First-principles data

Li2ClBr(11-20) surface (space group No. 156), 8.0 Å thick film by DFT (PBEsol) -> γ_surf 0.20 J/m2
TiMoN2(10-10) surface (space group No. 164), 9.9 Å thick film by DFT (PBE) -> mean density of states in a window of roughly ±0.2 eV centred on EF 0.443 states/eV per atom
InGaPSb (space group P3m1), (11-20) surface, 8.4 Å film by DFT (PBE) -> CBM depth below vacuum 3.69 eV
rock-salt lead telluride(110) surface (space group No. 225), 11.4 Å thick film by revPBE -> valence band maximum below the vacuum level 4.42 eV; vs experimental value: PbTe (Fm-3m): ionisation energy = 5 eV (sum of gap and electron affinity)
In6AlGaP8 (space group No. 6) by PBE+D4 -> hole conductivity effective mass (directional harmonic mean) 0.169 m₀
Ge5C (space group No. 156), neutral interstitial H, supercell size: 24 atoms, chemical potential limit: C-rich by PET-OMAD-S (machine-learned potential) -> defect formation enthalpy ΔHf -0.31 eV
RbLuOS (space group R3m), (11-20) surface, 7.4 Å film by DFT (PBE) -> calculated minimum direct band gap 2.422 eV
MnB2MoO6 (space group No. 148) by DFT (PBEsol) -> max. atomic spin moment ms 4.339 Bohr magnetons